Task: estimate the HSE06 on r²SCAN geometries result for an O atom (bonded to 2 In and 1 Ga; 2.92 Å from the defect) at interstitial H (charge -1; as H on metal; nearest metals Ga at 1.6 Å, Zn at 2.0 Å, Ga at 2.7 Å, Ga at 2.8 Å and Zn at 3.0 Å) in amorphous InGaZnO4 quenched at 3 K/ps (remark: such values missed their lab check; a learned potential made the glass; usually not the lowest form at this charge).
Answer: ¹⁷O quadrupolar coupling constant C_Q 5.53 MHz